Simulation summary

DFT (r2SCAN) gives fluorite-type O₂Sn a ΔEf of -1.59 eV atom⁻¹. Measurements on O2Sn (tetragonal, P42/mnm) find a formation enthalpy of -577.6 kJ/mol (298.15 K).